First-principles data

Sc3Cu2Ga (space group P-3m1), (11-20) surface by DFT (r2SCAN) (remark: on (11−20), O next to Sc, H to Cu and Sc) => r2SCAN activation energy for dissociation of adsorbed H2O 0.03 eV, H2O dissociated-state energy with the fragments next to each other (r2SCAN meta-GGA) -3.57 eV, transition-state (TS) energy for H2O splitting at the r2SCAN level -1.125 eV
SnInSc (space group No. 141) by DFT (r2SCAN) => average volume per atom 23.0 Å³/atom
SnZn2O4 (space group No. 55) by r²SCAN+rVV10 => elastic shear modulus 65 GPa, Young's modulus of elasticity 172 GPa
zincblende MgSe by derived from a search for surface states (r²SCAN) => bulk bandgap retention at the surface with a semilocal functional 98 %
V2ReC (space group P63/mmc) by DFT (r2SCAN) => calculated band gap Eg 0.00 eV
Ru3Sr2O10 (space group No. 2) by hybrid DFT (HSE06) => calculated minimum direct band gap 1.63 eV
Sb3TeSe6(102) slab (space group No. 11) by r²SCAN+rVV10 (remark: perhaps lowered by a distortion) => specific surface energy 0.27 J/m2
triclinic V2CuO6 by a learned potential, on slabs that it relaxed and DFT didn't => area-weighted surface energy of the Wulff shape (MLIP-relaxed slabs, no DFT relaxation) 0.74 J/m2, surface area share of the dominant form in the equilibrium morphology (slabs relaxed by ML potential, not DFT) 25 %, flatness of the equilibrium crystal shape from slabs relaxed with a machine-learning potential rather than DFT 1.31, equilibrium morphology elongation (slabs optimised with an ML potential, not with DFT) 1.102, Wulff shape sphericity (MLIP-relaxed slabs, no DFT relaxation) 0.89
Mo2ZrO8(001) slab (space group No. 12) by band alignment in G0W0 (on r²SCAN's bands) => ionization energy (G0W0) 9.97 eV, electron affinity χ of the lowest-energy surface from G_0W_0 5.19 eV
HoTe3(010) slab (space group No. 63) by r²SCAN+D3 => E_vac − EF 4.90 eV
V7AuCu16Cs8Se32 (space group No. 1) by r²SCAN+rVV10 => compression modulus 23 GPa
CrV (space group No. 221), no spin by DFT (r2SCAN) => formation enthalpy 0.05 eV atom⁻¹
Ti10Ge3Si3 (space group No. 189) by DFT (r2SCAN) => calculated band gap Eg 0.00 eV
Ta16Sc15BiO64 (space group No. 5) by hybrid DFT (HSE06) => calculated band gap Eg 4.71 eV
GaTa4B(100) slab (space group No. 124) by PET-MAD, on structures that it relaxed and DFT didn't (remark: on (100), next to Ta) => activation energy for H2* dissociation (ML potential energies and geometries) 0.01 eV, MLIP transition-state energy for H2 dissociation on MLIP-relaxed structures -0.49 eV, dissociative adsorption energy of H2 with fragments on neighboring sites, relaxed and evaluated with a machine-learned potential -1.98 eV
Co7Mo6 μ phase(0001) slab by DFT (r2SCAN) => specific surface energy 2.88 J/m2